r2SCAN+rVV10 + harmonic transition-state theory run on O dangling bond (backed by two Hf) near the interface of amorphous HfO2 on monolayer MoS2, 1.2 Å into the amorphous HfO2 from interface 1, total charge 0, reaction: O-H → bare O + H on a nearby anion (remark: one path at one site in one model; only H's modes are counted; no tunnelling; not checked against measurements) finished: ratio of forward rate constants for H and D, kf(H)/kf(D), at 125 °C = 3.7, ratio of forward rate constants for H and D, kf(H)/kf(D), at 400 °C = 2.4
HSE06 run on HfZrO4 in Pc, Al on Zr's site next to La on Hf's site, polar orthorhombic phase, Hf and Zr in alternate (001) planes, charge -1, spin 1/2, about C1 symmetry, nucleus: Hf with 7 O at 2.05 to 2.20 Å, 3.27 Å from the atom with the most spin (remark: this charge is never the stable one; the isotropic part lacks core polarization) finished: ¹⁷⁷Hf Fermi contact hyperfine interaction = -9.50 MHz, ¹⁷⁷Hf anisotropic hyperfine parameter b (A∥ = a + 2b) = -0.36 MHz
r2SCAN+rVV10 run on Ca-Hf co-doped h-BN-like GaN (8.33% Ca, 8.33% Hf of cation sites), constrained to be planar, lattice-matched in plane to wurtzite (0001), biaxially strained by -2%, one SQS supercell (Ga40Ca4Hf4N48) (remark: not checked against measurements) finished: energy relative to the wurtzite film = 544.7 meV per formula unit
ωB97M-V//ωB97X-D3(BJ) run on gas-phase dissociation GeCl3(hfac)⁻ → GeCl2(hfac) + Cl⁻, hfac: hexafluoroacetylacetonato (remark: not checked against measurements) finished: ΔE of dissociation at 0 K = 2.19 eV
r²SCAN run on Ga2O3 in the amorphous state, Ga atom (neighbours O at 1.79, 1.88 and 1.88 Å; H at 1.62 Å; nearest metal Ga at 3.09 Å; 1.62 Å from the defect) at an O vacancy holding one H (charge +1; as H on metal; the missing O was bonded to 3 Ga; nearest metals Ga at 1.9 Å, Ga at 2.0 Å, Ga at 2.4 Å, Ga at 2.8 Å and Ga at 3.6 Å) (remark: such values missed their lab check; a learned potential made the glass; the sign means little, as η is near 1) finished: quadrupole interaction constant C_Q of the ⁷¹Ga nucleus = 17.3 MHz, quadrupole asymmetry parameter η = 0.88
r2SCAN+rVV10 run on sphalerite-type Zn0.67Mg0.33O with La occupying 12.5% of the cation sublattice and compensating vacancies occupying 6.25% of it, 0 GPa, Zn23Mg16La6O48 quasirandom supercell, single configuration (remark: not checked against measurements) finished: relative energy with respect to the wurtzite phase = 19.5 meV per formula unit
HSE06-D3(BJ)//r2SCAN+rVV10 run on α-cristobalite SiO2(101) with 4.9 single silanols per nm², reaction O-H* + La(iPrCp)3 → O-La(iPrCp)2* + iPrCpH (first ligand exchange), 1.63 nm² cell finished: computed thin-slab band gap with surface states for the starting surface = 7.75 eV, vacuum-aligned highest occupied eigenvalue of the initial slab = -9.20 eV, slab ε_LUMO referenced to the vacuum level (before reaction) = -1.44 eV, computed final-state band gap Eg of the thin slab (with surface states, without any gas-phase product) = 4.22 eV, slab HOMO energy vs. vacuum after reaction (any gas-phase product removed) = -5.81 eV, slab LUMO energy relative to vacuum after the reaction step (any gaseous product removed) = -1.59 eV
LC-ωPBE-D3(BJ)/SMD//B3LYP-D4 run on HF-induced splitting of SiF3-NHCH3 (SiCN model cluster) at its Si–N bond under aqueous conditions, associative alternative to the lowest reaction path identified, at 1 M etchant with 3 more explicit waters (remark: this method missed its lab check; rough, as a constrained structure stands in for a saddle; ωB97M-V's Si-N barriers are far below those from measured etch rates) finished: Gibbs free energy barrier at 25 °C (largest rise from the reactants or any preceding minimum) = 81.1 kJ/mol
LC-ωPBE-D3(BJ)/SMD//B3LYP-D4 run on Ge–Ge bond scission by OH⁻ in water for the germanium model cluster GeH2(GeH3)–GeH3, microsolvated by 2 additional H2O, c(etchant) = 1 mol/L, direct path without an adduct (remark: this method missed its lab check; no saddle was found, so a constrained structure stands in for it) finished: first-step activation free energy measured from the separated reactants (Ge–O formation with Ge–Ge scission and H transfer, 25 °C) = 96.0 kJ/mol
r2SCAN+rVV10//rev-vdW-DF2 run on CHC(C)NH adsorbed on Co/Si-terminated CoSi2(110) (remark: the same calculation in rev-vdW-DF2 missed its lab check) finished: formation energy referenced to gas-phase CH4, NH3 and H2 = 4.00 eV
harmonic transition-state theory on r2SCAN+rVV10//rev-vdW-DF2 run on HCOOH* → HCO* + OH* on (CH3)3CN/Mo(321) ((CH3)3CN precoverage = 3.0 nm⁻²), A = 1.67 nm² (remark: the same calculation in rev-vdW-DF2 missed its lab check on clean surfaces' barriers; the layer has a lower arrangement that the search missed; counts from the reactant's rearranged layer; the top may be too high, as its layer is in a higher form than the reactant's; the search may have missed a lower arrangement of the layer; any barrier to entering the layer is left out) finished: log10 of the unblocked reaction probability per gas-surface encounter at 300 °C (no blocking by the layer) = 0.0
harmonic transition-state theory on optB88-vdW//rev-vdW-DF2 run on reaction Ni(CH2CHCH2)(Cp)* → Ni(cyclo[CCHCHCHCH])(CH2CHCH2)* + H* on Al/Ni-terminated NiAl(110) precovered with 22.4 Ni per nm², A = 0.94 nm² (remark: the same calculation in rev-vdW-DF2 missed its lab check on clean surfaces' barriers; the barrier may be too high, as the path starts above the reactants' lowest state; only an estimate, as no saddle converged; may be too fast, as any rise to the separated fragments isn't counted) finished: log10 of the fraction of gas-phase collisions with the surface that lead to reaction at 300 °C = 0.0
PBEsol at r2SCAN's lattice run on monoclinic zirconium dioxide, N_{O}-Sr_{Zr} associate, charge -1, at a 3-fold site of O, C1 symmetry, local vibrational mode: the only one, mainly a stretch of O-N (remark: its lab check passed, but had no case like this; may lie within the host's longitudinal optical band) finished: vibrational frequency in the harmonic approximation = 860 1/cm
G0W0@ωB97X-D3(BJ)//ωB97X-D3(BJ) run on gaseous TaCl4Br, name: bromotetrachlorotantalum (remark: not checked against measurements) finished: binding energy of occupied level 7, counted from the highest, with levels of like energy grouped = 13.7 eV, binding energy of occupied level 8, counted from the highest, with levels of like energy grouped = 13.9 eV, binding energy of occupied level 9, counted from the highest, with levels of like energy grouped = 14.3 eV, binding energy of occupied level 10, counted from the highest, with levels of like energy grouped = 14.9 eV, binding energy of occupied level 11, counted from the highest, with levels of like energy grouped = 24.7 eV, binding energy of occupied level 12, counted from the highest, with levels of like energy grouped = 24.9 eV
r²SCAN run on Pbcn-phase Hf0.5Zr0.5O2 with Sc and Mo substituting 12.5% and 6.25% of the cations, respectively, 0 GPa, Hf13Zr13Sc4Mo2O64 quasirandom supercell, single configuration (remark: not checked against measurements) finished: relative energy with respect to the ferroelectric Pca2_1 phase = 14.5 meV per formula unit
RPBE on r2SCAN geometries run on cubic zirconium carbide (ZrC) in No. 225, vacancy-mediated Ag diffusion, C-site substitutional–vacancy pair, vacancy also on the C site (remark: not checked against measurements) finished: impurity–vacancy binding energy (positive if attractive) = 0.14 eV
DD-PBE0 on r2SCAN geometries run on single Sb impurity in organosilicate low-k glass (SiCOH) with one methyl group for each three Si, mean of per-cell minimum-energy sites (remark: not checked against measurements; the glass is a bond-switching model) finished: (2+/+) double donor level above the valence band = 2.96 eV, (+/0) donor level above the valence band = 4.85 eV, (0/-) acceptor level above the valence band = 7.45 eV
r2SCAN+rVV10 on rev-vdW-DF2 geometries run on bare (111)-oriented aluminum surface, ordered monolayer of C6H6O (R-OH → RO* + ½ H2, R = phenyl), Γ = 4.15 molecules nm⁻², 2/cell (remark: not checked against measurements; a thicker slab binds a little more weakly) finished: grafting energy per molecule from the vapour onto the ungrafted surface (favourable when negative) = -1.31 eV
RPBE run on diffusion of the pair of substitutional Mn and a vacancy on Ru sites along the Σ5 (310)[001] symmetric tilt grain boundary in CsCl-type RuAl (remark: not checked against measurements; a path might leave an antisite behind) finished: energy barrier to migration along [1-30] = 3.64 eV, lowest activation energy for migration along the boundary minus that in the bulk = -0.94 eV, migration barrier in the easiest direction minus the bulk's, plus the segregation energy = -1.93 eV
r²SCAN run on amorphous Sc2O3 with one added Rh atom, for q = +1, averaged over cells with only the lowest-energy site of each counted (remark: a learned potential made the glass) finished: Rh Bader charge = 0.44 e, net spin magnetization = 0.0 μ_B
PBEsol ΔSCF on r2SCAN+rVV10 geometries run on fluorinated monoclinic HfO2(-111), with 18.3 F per nm², surface F atom (bonded to Hf, and to In of the adsorbate; 0.1 Å above the adsorbate-free surface's top heavy atom) beside intact adsorbed InMe3, coverage 0.76 per nm² (remark: its lab check passed, but had no case like this; the surface is metastable, as it has a lower form; partly dissociated, with a bond stretched by over 18%; at best metastable, as a reacted form is lower; a bond of the surface opens) finished: F 1s BE (vs. E_vac of the adsorbate-free surface, one-point calibration to experiment) = 691.98 eV
ωB97M-V/SMD//B3LYP-D4 with no outer waters run on [AsO3(C2H4NO2)]²⁻(aq), distorted tetrahedral, singlet, ligand bound by 1 amine N; ligand, in any protonation state: glycinate finished: ligand amine N–As Wiberg bond order = 0.46, WBI for the terminal As–oxo bond = 1.06
RPBE on r2SCAN geometries run on GaN(0001) with OH on three in four of the top Ga atoms and H2O on the rest, recoil ejection of N from the surface, momentum imparted along the outward normal to N lying 2.95 Å below the uppermost atom and held to the surface by 4 N-Ga bonds, 1.05 nm² surface cell at 0 K (remark: not checked against measurements) finished: energy cost of removing a neutral nitrogen atom with all atomic positions fixed = 8.16 eV
r²SCAN run on Ge at the Cu/TiN coincidence phase boundary with (111) planes facing each other and Ti-terminated TiN, solute coverage 1 atom per 0.66 nm², 4:3 coincidence cell, 30° rotation, TiN strained -2.4% and -2.4% (remark: not checked against measurements; an idealized interface, with no sites tried inside the TiN; the conductor would break within itself first) finished: E_seg,FS (solute, bulk Cu substitutional site to Cu fracture surface, negative if bound) = -0.83 eV
binary-encounter-Bethe (BEB) theory on G0W0 levels//ωB97X-D3(BJ) run on gaseous GeCl3(NC4H8), name: trichloro(pyrrolidino)germane (remark: not checked against measurements) finished: 10 eV total electron ionisation (EI) cross-section = 0.0754 Å², 12 eV total electron ionisation (EI) cross-section = 0.379 Å², 15 eV total electron ionisation (EI) cross-section = 3.26 Å², 20 eV total electron ionisation (EI) cross-section = 9.25 Å², 30 eV total electron ionisation (EI) cross-section = 17.8 Å², 50 eV total electron ionisation (EI) cross-section = 24.6 Å²
r²SCAN run on amorphous In-Zn oxide (In:Zn = 1:5), O atom (bonded to 1 In and 3 Zn; 2.81 Å from the defect) at interstitial H (charge -1; as H on metal; nearest metals Zn at 1.7 Å, Zn at 1.7 Å, Zn at 1.7 Å, Zn at 3.3 Å and Zn at 3.4 Å) (remark: such values missed their lab check; a learned potential made the glass; usually not the lowest form at this charge) finished: C_Q(¹⁷O) = 2.13 MHz, quadrupole asymmetry parameter η = 0.71
rev-vdW-DF2 run on AlH3(N(CH3)3) adsorbed on Ru(0001) precovered with 3.1 Me-amd per nm², 1.59 nm² cell, Me-amd: N,N'-dimethylacetamidinate finished: net charge of the adsorbed species by Bader analysis = 0.66 e, adsorption-induced work function change = -0.60 eV, highest adsorbate normal-mode frequency (harmonic approximation) = 3105 1/cm
harmonic transition-state theory on RPBE//rev-vdW-DF2 run on the reaction Cu(P(CH3)3)(Cp)* → Cu(cyclo[CCHCHCHCH])(P(CH3)3)* + H* on Cu(111) (remark: the reactant is unbound in this method, so this means little) finished: log10 of the forward rate constant in s⁻¹ at 200 °C = -0.5, log10 of the forward rate constant in s⁻¹ at 300 °C = 1.7, log10 of the forward rate constant in s⁻¹ at 400 °C = 3.4
r2SCAN+rVV10 run on α-In2Se3-type Al2S2Se QL, atomic order S-Al-S-Al-Se (bottom first), polar form: 4-fold metal down, uniform switching, fixed cell, starting 4-fold down and 6-fold up, s = path length over all atoms (remark: not checked against measurements) finished: electrostatic potential difference at s = 2.36 Å (top vacuum minus bottom vacuum) = 0.28 V, electrostatic potential difference at s = 2.72 Å (top vacuum minus bottom vacuum) = 0.96 V, electrostatic potential difference at s = 3.07 Å (top vacuum minus bottom vacuum) = 1.46 V, electrostatic potential difference at s = 3.43 Å (top vacuum minus bottom vacuum) = 1.82 V, electrostatic potential difference at s = 3.77 Å (top vacuum minus bottom vacuum) = 2.06 V, electrostatic potential difference at s = 4.1 Å (top vacuum minus bottom vacuum) = 2.21 V
TASK on r2SCAN geometries run on GaAlAs2 (P-4m2) containing 1.4×10²¹ Mg atoms/cm³ in place of 12.5% of the Al atoms, ordered alloy, neutral dopants in a periodic supercell, undoped r2SCAN lattice parameters, without SOC (remark: not checked against measurements) finished: energy of the Γ valley above the CBM (undoped) = 0.159 eV, Gamma-valley energy shift with respect to the CB edge due to doping = -0.026 eV, EC at 0.94 of ΓM minus E_CBM (undoped host) = 0.352 eV, variation with doping of Ec − E_CBM for the valley at 0.94 of the way from Γ to M = 0.015 eV
r2SCAN molecular dynamics run on fluorinated rutile GeO2(110), with 5.6 terminal F and 5.6 bridging F per nm², recoil ejection of F from the surface, kick along the outward normal to the F atom, which has 1 F-Ge bond to the surface and is outermost, 1.07 nm² cell at 0 K, one trajectory after a recoil of 5.418 eV finished: maximum restoring force on the F atom = 4.20 eV/Å, vertical distance risen by F at the point of strongest force = 0.44 Å, emission angle with respect to the normal at the moment the fluorine escapes the surface = 0 deg, lateral kinetic energy of the F atom as it clears the surface = 0.00 eV, E_kin of the slab at the instant the ejected F clears the surface = 0.11 eV, largest substrate-atom displacement u_max at the instant the emitted F gets clear = 0.19 Å
DD-PBE0 on HSE06 geometries run on zincite (zinc oxide), Os_{Zn} defect, charge +3, spin 1/2, about Cs symmetry, nucleus: O with 1 Os at 1.79 Å and 2 Zn at 2.16 Å, 1.79 Å from the atom with the most spin finished: isotropic hyperfine interaction with the oxygen-17 nucleus = -10.8 MHz, anisotropic ¹⁷O hyperfine coupling constant b (A∥ = a + 2b) = -24.7 MHz, ¹⁷O quadrupole coupling constant = 4.25 MHz, atomic spin population (Voronoi partitioning) = 0.139 electrons